DFT results

A surface Hf atom (bonded to 6 O, and to Cl of the adsorbate; 1.7 Å below the adsorbate-free surface's top heavy atom) beside reacted SiH3Cl (split into SiH3 (on Hf and O) and Cl (on Hf)) on hydroxylated monoclinic HfO2(-111), with 2.3 terminal OH and 2.3 bridging OH per nm² (coverage 0.76 per nm²) was studied in r2SCAN+rVV10 (remark: other products may be lower), where its Hf-O bond length (min) equals 2.12 angstrom, its longest Hf–O bond equals 2.27 angstrom and its r(Hf_surf–Cl_ads) equals 2.54 angstrom.